When Ga-site W near the a-Al2O3/a-InGaZnO4 interface (2.4 Å into the a-InGaZnO4 from interface 1) is calculated with r2SCAN (remark: one site in one model; shallow levels aren't counted), the equilibrium charge state over the entire bandgap of amorphous InGaZnO4 is 3 e.
We ran HSE06 on oxygen vacancy with 2 incorporated hydrogen atoms near the interface of amorphous HfO2 on amorphous InGaZnO4 (5.7 Å into the a-HfO2 from interface 1) (remark: one site in one model; shallow levels aren't counted; the passivant doesn't stay bonded at the defect; includes a wider rearrangement of the stack) and found that its equilibrium charge state over the entire bandgap of amorphous InGaZnO4 is 4 e.
When Al on Ga's site with added H near the interface of amorphous SiO2 on amorphous InGaZnO4 (0.3 Å into the amorphous InGaZnO4 from interface 1) is calculated with r2SCAN (remark: one site in one model; shallow levels aren't counted), the equilibrium charge state over the entire bandgap of amorphous InGaZnO4 is 1 e.